DFT results

the gas-phase dissociative electron attachment e⁻ + HfCl2(NEt2) → HfCl2 + NEt2⁻ was studied in PBE0-D3(BJ)//ωB97X-D3(BJ) (remark: not checked against measurements), where its 0 K thermochemical threshold energy equals 3.50 eV. a germanium dangling bond with two O back-bonds and one Ge back-bond near the GeO2/Ge(001) interface (model no. 2) (1.1 Å into the amorphous GeO2 from interface 1, total charge 0, reaction: Ge• + HF → Ge-F + H) was studied in RPBE (remark: one path at one site in one model; an end point may not be fully relaxed; not checked against measurements), where its E_FS relative to neutral DB + HF(g) equals 1.59 eV and its ΔE_rxn (separated reactants → separated products) equals 1.37 eV. Within detailed balance with unit sticking on optB88-vdW//rev-vdW-DF2, CH3NHCH2CH2N(CH3)CH3 on Ni/Si-terminated NiSi(111) (remark: the same calculation in rev-vdW-DF2 missed its lab check on binding energies) is found to have a log10 of the thermal desorption rate constant k_des in s⁻¹ at 200 °C of 1.0, a log10 of the thermal desorption rate constant k_des in s⁻¹ at 300 °C of 4.3 and a log10 of the thermal desorption rate constant k_des in s⁻¹ at 400 °C of 6.6. Y-doped polar orthorhombic ZrO2 (Pca2₁) with Y on 6.25% of cation sites, compensating vacancies on 1.56% of O sites, and the dopants filling adjacent cation planes normal to b in turn (cell and ions relaxed to zero stress, Zr30Y2O63 cell, single-domain state, 1 along the long axis, 3 along P measured from the fluorite phase) was studied in r²SCAN (remark: not checked against measurements), where its piezoelectric stress constant e33 equals -1.49 C/m2, its piezoelectric stress constant e31 equals -1.71 C/m2, its piezoelectric stress constant e32 equals -1.90 C/m2, its piezoelectric stress constant e15 equals -0.26 C/m2 and its piezoelectric stress constant e24 equals 0.71 C/m2. Within HSE06+rVV10 on r²SCAN+rVV10 geometries, single K atom on freestanding 1T-HfS2 monolayer with one S vacancy in the top S layer (remark: the same calculation in r2SCAN+rVV10 missed its lab check; a site away from the opening is lower) is found to have an E_bind at the most favourable binding site, free-atom reference, positive when bound of 2.50 eV and a most favorable site energy, adatom on the perfect sheet as reference of 0.16 eV. Within ωB97M-V//ωB97X-D3(BJ), the gas-phase dissociative ionization e⁻ + SbH2(SH) → SbH2⁺ + SH + 2 e⁻ (remark: not checked against measurements) is found to have a 0 K thermochemical threshold energy of 11.12 eV. An In atom (bonded to 5 O at 2.07 to 2.27 Å) in amorphous In-Zn oxide (In:Zn = 1:1) (defect-free, quenched sample 1) was studied in r²SCAN (remark: such values missed their lab check, which had only other elements; a learned potential made the glass), where its ¹¹⁵In C_Q equals 379 MHz and its electric field gradient asymmetry parameter equals 0.43. Within transition-state theory on r²SCAN+rVV10, the reaction C2F3O2* + H* → CF3COOH at a full inhibitor layer of CF3COOH (bound by CF3COOH + OH* → C2O2F3* + H2O; 3.6 per nm²) on OH-terminated amorphous Al2O3 (7.2 OH nm⁻²) (1.11 nm² of surface per supercell) (remark: this method missed its lab check on layers' densities and losses; one patch of a glass that a learned potential made; the slab has a lower form) is found to have an Arrhenius parameter E_a for the forward rate constant at 250 °C of 0.78 eV, a logarithmic forward prefactor log10(ν_f/s⁻¹) at 250 °C of 13.2, a log10 of the forward rate constant in s⁻¹ at 250 °C of 5.7, a base-10 logarithm of the reverse rate coefficient in s⁻¹ at 250 °C of 12.5, a k_B T² d ln k_des/dT for the gaseous product at 250 °C of 0.84 eV and a base-10 logarithm of the Arrhenius A factor for release of the gaseous product from the surface, in s⁻¹, at 250 °C of 17.5. Sb in place of one Si atom in the top plane of the Si-terminated C54-TiSi2(111) surface (axes a < b < c) was studied in RPBE on rescaled rev-vdW-DF2 geometries (remark: the same calculation in rev-vdW-DF2 missed its lab check on pure metals; the clean surface is partly reconstructed), where its formation energy of substitutional Sb at the Si site relative to SbH3(g) − 3/2 H2(g) and Si(s) equals -1.50 eV and its energy change on moving the impurity to this site from an equivalent site 4.4 Å below the surface equals -1.75 eV. B in an interstitial position (B_{i}) in YAl3N4 (space group Cm, no. 8) (ordered phase of the alloy) was studied in HSE06 (remark: a lower state may be missing; a charge may not be stable; this method missed its lab check on levels), where its zero-phonon line energy E_ZPL for capture of a hole by the defect with charge 0 equals 3.13 eV, its structural relaxation energy after a defect of charge 0 captures a hole equals 1.20 eV, its avg. phonon energy (h⁺ capture at q = 0) equals 84 meV, its lower bound to the Huang-Rhys S factor for hole capture at a centre in charge state 0 equals 14.2, its crossing-point barrier for nonradiative multiphonon hole capture by the center in charge state 0 equals 0.78 eV and its emission peak energy for radiative hole capture in charge state 0 equals 1.94 eV. Within r²SCAN molecular dynamics, one impact of a neutral 5 eV F atom on clean W(110) (incident perpendicular to a 0 K slab, targeted 0.1 Å from the uppermost W atom, undeflected path passing 0.10 Å from a top W atom and 1.48 Å from one 2.1 Å below the top) (remark: not checked against measurements; the total energy wasn't well conserved; one trajectory, not a mean) is found to have a reflected F kinetic energy of 3.59 eV and a kinetic energy of reflected fluorine normalised to its impact energy (E/E_0) of 71.8 %. Within RPBE//r²SCAN+rVV10, the reaction CH3(g) + H* → CH4(g) (abstraction by a radical) at a surface Ga atom on H-terminated GaN(0001) (0.75 ML H coverage, 1.05 nm² surface cell) (remark: not checked against measurements) is found to have an adsorption energy of the reactant before it reacts (negative values mean binding) of -0.36 eV, an energy of the separated products relative to the separated reactants of -1.34 eV, a ΔE_rxn from the separated reactants to the adsorbed products, prior to desorption of -1.14 eV and a desorption energy of the gas-phase product of -0.20 eV. Within r²SCAN ΔSCF, a Zn atom (neighbours O at 1.87, 1.94, 2.00 and 2.11 Å; nearest metal Ga at 2.88 Å) in amorphous InGaZnO4 of low density (4.75 g/cm³) (defect-free, quenched sample 3) (remark: not checked against measurements; a learned potential made the glass) is found to have a Zn 2p binding energy relative to the average for zinc in the defect-free film of -0.03 eV. atomic H adsorbed on hydroxylated monoclinic HfO2(001), with 7.6 bridging OH per nm² (coverage 0.95 per nm²) was studied in RPBE-D3//r²SCAN+rVV10 (remark: not checked against measurements), where its adsorption energy, defined as E(adsorbate/surface) − E(surface) − E(free adsorbate) equals -0.45 eV and its ΔE_ads relative to ½ H2(g) equals 1.84 eV. Li in an interstitial position (Li_{i}) in wurtzite AlN (direction-averaged, defect charge +1, carrier-phonon scattering not included) was studied in PBEsol (partly with r²SCAN force constants) + T-matrix and Boltzmann transport (remark: the same calculation in r2SCAN missed its lab check on dopants that give free carriers; the defect's scattering is probably a little low), where its 300 K lattice thermal conductivity at a defect density of 1E17 cm-3 equals 312 W/m·K, its 300 K lattice thermal conductivity at a defect density of 1E18 cm-3 equals 311 W/m·K, its κ_L at 300 K with 1 × 10¹⁹ defects/cm³ equals 295 W/m·K, its lattice thermal conductivity at 300 K for a defect concentration of 1 × 10²⁰ cm⁻³ equals 217 W/m·K and its phononic thermal conductivity at 300 K with 1 × 10²¹ defects per cubic centimetre equals 105 W/m·K. the gas-phase dissociative ionization e⁻ + AsH(NHMe)2 → AsH(NHMe) + NHMe⁺ (rearranged) + 2 e⁻ was studied in ωB97M-V//ωB97X-D3(BJ) (remark: not checked against measurements), where its 0 K thermochemical threshold energy equals 8.52 eV.